Computed values

With DFT-r2SCAN, we obtain for the ruthenium silicide Ru₃Si (space group P4/mmm) (remark: metallic, and in good metals electrons carry most of the heat) an electronic thermal conductivity at 300 K from the Wiedemann–Franz law (PBEsol) of 40 W/m-K, a Pugh ratio (K/G) of 1.65, a longitudinal elastic wave velocity (v_l) of 7.20 km s⁻¹, a shear wave velocity of 4.17 km s⁻¹, a mean sound speed of 4.62 km s⁻¹, a Debye characteristic temperature of 586 K and a minimal lattice thermal conductivity (k_min) of 1.6 W/m-K.